DFT results

HfW₃Si₄ (Pmm2) / DFT-PBE / density of states within about 0.2 eV of the Fermi energy 0.410 states/eV per atom